At the SevenNet-l3i5 (machine-learned potential) level, HfZr$_3$N$_4$ (#221) shows a speed of sound (shear waves, polycrystal) of 3.736 km s⁻¹ and a Debye temperature (elastic) of 540.2 K.
At the r2SCAN+rVV10 level, As substituting for Te (site 1 of 6) in W2SeTe3 (Pm) (1 in 12) shows a density of electronic states g(E) within roughly 0.4 eV on either side of the Fermi level of 0.281 states/eV per atom.
At the mBJ level, neutral V$_{Ga}$ (site 1 of 2) in ScGa$_2$AlO$_6$ (#146) (calculated in a cell of 40 atoms) shows a calculated largest gap near E$_F$ of 3.062 eV and a calculated HOMO-LUMO energy gap ΔE$_{HL}$ of 1.722 eV.
At the LDA level, TaAl (P4/mmm) shows a density of electronic states g(E) within roughly 0.4 eV on either side of the Fermi level of 0.446 states/eV per atom.
At the PET-OMAD-S (machine-learned potential) level, copper indium telluride (#12) (remark: without LO-TO splitting) shows a top zone-centre optical mode of 138 cm^-1.
At the PET-OMat-S (machine-learned potential) level, ScInN$_2$ (#12) shows a volume of 12.3 Å³/atom.
At the GGA-PBE level, a (001) film of Cu (about 7 Å thick, with Al for the outermost Cu) shows a calculated energy band gap of 0.00 eV.
According to PBEsol+D3, cubic aluminum nitride (110) (#216) (7.8 Å thick film) has an electron affinity (EA) of 3.24 eV. Experimentally, AlN (wurtzite, P63mc) has an electron affinity of 1.9 eV (298 K).
At the GGA-PBEsol level, the (010) surface of Zr4CN (Cmmm) (11.5 Å film) shows a surface energy of 2.10 J m⁻².
At the r²SCAN level, a sheet of VSnS3Se (P21/m) (2 layers) shows a density of electronic states g(E) within roughly 0.2 eV on either side of the Fermi level of 0.434 states/eV per atom, a spin polarization ratio near the Fermi energy of 62.34 % and a maximum atom-resolved spin moment of 1.232 μB.
At the RPBE level, a (001) film of Co (about 9 Å thick, with Ru for the outermost Co) shows a net magnetization of 0.91 Bohr magnetons per atom.
According to GGA-PBEsol, neutral V$_{Zr}$ in ZrTiN$_2$ (#166) (calculated in a cell of 28 atoms) has a density of electronic states g(E) within roughly 0.4 eV on either side of the Fermi level of 0.290 states/eV per atom.
According to LDA, Ga$_5$PAs$_4$ (11$\bar{2}$0) (#160) (4.0 Å thick film) has an ionisation energy of 5.46 eV.
At the MS2 level, an ultrathin sheet of Janus PtSSe (#156) (number of layers: 5) (remark: doubtful) shows a density of electronic states g(E) within roughly 0.2 eV on either side of the Fermi level of 0.121 states/eV per atom.
At the PBE+D3(BJ) level, N$_{O}$ in α-quartz silicon dioxide (N doping level: 5.56%) shows a total spin moment per cell of 1 μB and a maximum atom-resolved spin moment of 0.542 μB.
According to r2SCAN+rVV10, an ultrathin sheet of Hf$_2$SSe$_3$ (#6) (1-layer) has an ionisation energy of 6.03 eV.
At the r²SCAN level, In$_4$Al$_2$B$_2$Sb$_7$As (#38) shows a mixing enthalpy with respect to Pmm2 In$_2$AlBSb$_4$ and Pmm2 In$_2$AlBAs$_4$ of -6.861 meV/atom.
According to LDA, ScYO$_3$ (100) (#12) (5.8 Å thick film) has an ionisation energy of 5.88 eV.
At the HSE06@PBE level, 2H-SnS2 (P-3m1) shows a calculated energy band gap of 2.04 eV. As measured, it has a band gap of 2.2 eV (298 K, direct).
At the PW91 level, 1T-Li$_2$MnO$_2$ shows a maximum atom-resolved spin moment of 4.518 μB.
At the WC level, wurtzite zinc(II) sulfide shows a calculated energy band gap of 2.35 eV. In experiments on it, the band gap is 3.91 eV (2H, 2 K, gap at Gamma).
According to GGA-PBE, As$_{S}$ (next to 3 Nb) in NbMoS$_4$ (#187) (substituted fraction x = 1/16) has a density of electronic states g(E) within roughly 0.4 eV on either side of the Fermi level of 0.405 states/eV per atom.
At the GGA-PBE level, W$_2$Mo (110) (#12) (9.0 Å thick film) shows a calculated energy band gap of 0.00 eV.
At the LDA level, a thin (111)-oriented layer of aluminum (thickness of about 12 Å, with substitution of the outermost Al by Ti) shows a workfunction of 4.60 eV.